{"formula": "4H-SiC(0001), with one OH on each top Si atom", "case": "etch step (*C)3Si(OH) + HF(g) + HF(g) → (*C)3SiF + HF(g) + H2O(g) (HF replacing OH, with a second HF as the proton's relay), 0.98 nm² cell", "xc": "ωB97M-V//r2SCAN+rVV10", "remark": "r2SCAN+rVV10 missed its lab check on barriers; on the hexagonally stacked one of this polytype's two terraces", "activation barrier (from the adsorbed state) [eV]": 2.03, "transition-state energy (relative to the separated reactants) [eV]": 1.06, "reverse barrier (from the adsorbed products) [eV]": 2.13}
{"formula": "a-InGaZnO4", "case": "O atom (bonded to 1 In and 2 Ga; to 1 In, 2 Ga and 1 Zn without the defect; 3.97 Å from the defect) at interstitial H (charge -1; as a hydroxyl; nearest metals Ga at 2.2 Å, Zn at 2.4 Å, Ga at 2.4 Å, In at 2.9 Å and Ga at 3.0 Å)", "xc": "r²SCAN", "remark": "such values missed their lab check; a learned potential made the glass; metals trap two of the electrons, and in HSE06 such forms are almost never as stable as charge +1; includes a lasting rearrangement of the glass", "quadrupole coupling C_Q of ¹⁷O [MHz]": 5.23, "field-gradient asymmetry η": 0.52}